compound	symmetry	theory	theoretical band-gap energy [eV]
PbSiC2	P-4m2, tetragonal	HSE06	1.85
ordered Mg0.5Cd0.5Al0.5In1.5S4	R3m, rhombohedral	WC	1.56